Simulation summary

Calculations on TaPtIn (F-43m) with DFT (r2SCAN) yield a D_calc of 13.49 g/cm³, a mean NN distance of 2.697 Å, a lattice constant a of 6.229 Å and a mean distance between the indium site and the 4 closest atoms of 2.697 Å.